HISS gives one Cl atom replacing one O atom in a-InGaZnO$_4$ cooled at a rate of 270 K ps⁻¹ (O site originally coordinated by two Ga at 1.90 and 2.04 Å and two In at 2.12 and 2.30 Å) (remark: a learned potential made the glass; not checked against measurements; one site in one model; includes a lasting rearrangement of the glass) a Fermi level, counted upwards from the conduction band minimum, at which the ion takes two electrons and parts into a neutral O vacancy and a distant ion (charge +1) of 0.10 eV.
DD-PBE0 gives amorphous indium gallium oxide (2:1 In:Ga) with one O replaced by F (mean value over the sites) (remark: a learned potential made the glass; not checked against measurements; the sites that gave a value needn't be typical; some of the neutral vacancies are shallow in r2SCAN, and may ionise in a larger cell) a Fermi level, counted upwards from the conduction band minimum, at which the ion takes two electrons and parts into a neutral O vacancy and a distant ion (charge +1) of 0.61 eV.